First-principles data

[DFT-r2SCAN] Hf2TiAuN [P4/mmm]: avg. Bader vol. (Hf) = 13.9 Å^3, avg. Bader vol. (Ti) = 11.2 Å^3, avg. Bader vol. (Au) = 29.2 Å^3, avg. Bader vol. (N) = 11.5 Å^3
[DFT-r2SCAN] Sc3Au [Pnma]: interband part of Im ε(ω) at a photon energy of 0.5 eV = 32, interband part of Im ε(ω) at a photon energy of 0.75 eV = 32, interband part of Im ε(ω) at a photon energy of 1 eV = 32, interband part of Im ε(ω) at a photon energy of 1.25 eV = 28, interband part of Im ε(ω) at a photon energy of 1.5 eV = 28, interband part of Im ε(ω) at a photon energy of 2 eV = 16
[DFT-r2SCAN] K2CrO3(SO4) [P21/c]: NN S–O separation = 1.45 angstrom, NN Cr–O separation = 1.59 angstrom, NN K–O separation = 2.73 angstrom
[DFT-r2SCAN] Y2IrSe [R-3m]: NN Y–Ir separation = 2.79 angstrom, NN Y–Se separation = 3.00 angstrom
[DFT-r2SCAN] Cu4SeS3 [Pmn21]: V/N = 17.9 Å^3/atom
[DFT-r2SCAN] Fe3IrP8 [P2/m]: electronic DOS at the Fermi energy = 0.14 per eV per atom
[r²SCAN+rVV10] Cs4In3PuBr12 [Im-3m]: net magnetic moment μ = 0.25 μB/atom
[DFT-r2SCAN] YAgSeS [Cmm2]: Ag 4d orbital occupancy per atom = 9.8, VBM-referenced center of mass of the occupied Ag 4d partial DOS = -3.72 eV, Y 4d orbital occupancy per atom = 1.8, Se 4p orbital occupancy per atom = 4.8, VBM-referenced center of mass of the occupied Se 4p partial DOS = -2.77 eV, S 3p orbital occupancy per atom = 4.9
[DFT-r2SCAN] SrCuOSe [P63mc]: fractional change in magnetic moment per fractional change in volume = 1.69, B = 61.7 GPa
[DFT-r2SCAN] Ni5Pt4Au [P4/mmm]: interband part of Im ε(ω) at a photon energy of 3 eV = 12, interband part of Im ε(ω) at a photon energy of 5 eV = 5.4
[DFT-r2SCAN] LiTi2N3 [Immm]: mh* along a = 0.17 m₀, hole effective mass along [010] = 0.37 m₀, hole effective mass along [001] = 0.87 m₀
[DFT-r2SCAN] La2NiGe3 [Pmm2]: Fermi-level DOS projected onto La 5d orbitals (per eV per La atom) = 0.60, Fermi-level DOS projected onto La 4f orbitals (per eV per La atom) = 0.054, Fermi-level DOS projected onto Ni 3d orbitals (per eV per Ni atom) = 0.32, Fermi-level DOS projected onto Ge 4s orbitals (per eV per Ge atom) = 0.018, Fermi-level DOS projected onto Ge 4p orbitals (per eV per Ge atom) = 0.13